DFT results

Task: estimate the PET-OMat-S (machine-learned potential) result for the Ir-Co compound IrCo8 (I4/mmm) (remark: without LO-TO splitting).
Answer: highest zone-center phonon frequency 258 cm-1

Task: estimate the PET-MAD-S 1.6+D3(BJ) (machine-learned potential) result for C12H4I4O2S4 (P-1) (at 1.5 GPa) (remark: without LO-TO splitting).
Answer: highest zone-center phonon frequency 3201 cm-1

Q: What does PET-MAD-S 1.6 (machine-learned potential) give for Cu2ZnZrSSe3 (P1) (remark: without LO-TO splitting)?
A: The highest zone-center phonon frequency is 355 cm-1.

Task: estimate the r²SCAN+D3(BJ) result for C18H10Cl2N2O4 (P21/c) (at 6 GPa) (remark: without LO-TO splitting).
Answer: highest zone-center phonon frequency 3307 cm-1

Q: What does SevenNet-l3i5+D3(BJ) (machine-learned potential) give for Mg5B3O9F (Cm) (remark: without LO-TO splitting)?
A: The highest zone-center phonon frequency is 1380 cm-1.

Task: estimate the MACE-MPA-0 (machine-learned potential) result for Ca4HfZr3S12 (Pm) (remark: without LO-TO splitting).
Answer: highest zone-center phonon frequency 349 cm-1

Q: What does PET-OMat-S (machine-learned potential) give for the La-Ga compound LaGa2 (P6/mmm) (remark: without LO-TO splitting)?
A: The highest zone-center phonon frequency is 233 cm-1.

Q: What does optB88-vdW give for GeSeTe (P3m1) (remark: without LO-TO splitting)?
A: The highest zone-center phonon frequency is 163 cm-1.

Task: estimate the GGA-PBEsol result for RbClF (I4/mmm) (remark: without LO-TO splitting).
Answer: highest zone-center phonon frequency 424 cm-1

Task: estimate the GFN1-xTB (tight binding) result for B5AlN4As2 (R3) (remark: without LO-TO splitting).
Answer: highest zone-center phonon frequency 1087 cm-1

Task: estimate the MACE-MPA-0 (machine-learned potential) result for Y9In3O2 (yttrium indium oxide) (P-3m1) (remark: without LO-TO splitting).
Answer: highest zone-center phonon frequency 292 cm-1

Task: estimate the CHGNet 0.3.0 (machine-learned potential) result for lead metavanadate (P-31m) (remark: without LO-TO splitting).
Answer: highest zone-center phonon frequency 759 cm-1

Q: What does GGA-PBEsol give for RbAlS2 (P42/m) (remark: without LO-TO splitting)?
A: The highest zone-center phonon frequency is 530 cm-1.

Q: What does optB88-vdW give for NiPbCl6 (R-3) (remark: without LO-TO splitting)?
A: The highest zone-center phonon frequency is 319 cm-1.

Q: What does PET-OMat-S (machine-learned potential) give for Sr2CuMn3P4 (P-4m2) (remark: without LO-TO splitting)?
A: The highest zone-center phonon frequency is 333 cm-1.

Q: What does DFT-LDA give for the Nb-Ta-Fe compound NbTa2Fe3 (P4/mmm) (remark: without LO-TO splitting)?
A: The highest zone-center phonon frequency is 214 cm-1.